{"compound": "K2CdGeS4", "space_group": "No. 121", "method": "HSE06", "enthalpy of formation [eV/atom]": -0.9}
{"compound": "ordered ZnS0.375Se0.25Te0.375", "space_group": "No. 6", "system": "V_Te^× (site 3 of 3), 32-atom host supercell", "method": "HSE06", "theoretical maximum gap around the Fermi energy [eV]": 1.886, "theoretical E_LUMO − E_HOMO [eV]": 1.886}